DFT results

Compound	Symmetry	Case	Functional	Ionization potential (IP) [eV]	observed
bixbyite In₂O₃(110) surface	Ia3̄	In-terminated, with 3 O beneath, from the bulk band edges	DFT-r2SCAN	6.33	In2O3 (Ia-3): ionisation energy = 8.15 eV